DFT results

According to PBE, tetragonal Be2Co2U [No. 139] has a mean atomic volume of 12.4 A^3/atom.
At the PBE level, tetragonal NiW2Ta [No. 129] shows a heat of formation of -0.16 eV/atom.